Computed values

monoclinic Al2 Ca1 F2 O8 Si2 Sr1 (C2), (010)-plane biaxial strain: -1.5%
functional: PBE0
theoretical minimum direct band gap: 8.043 eV

monoclinic Ge1 H2 S1 (Cm)
functional: HSE06
theoretical minimum direct band gap: 3.481 eV

monoclinic Ba3 Mo1 O6 (C2/m), (010)-plane biaxial strain: +2%
functional: HSE06
theoretical minimum direct band gap: 3.628 eV

BaLaNO (R3m)
functional: HSE06
theoretical minimum direct band gap: 1.930 eV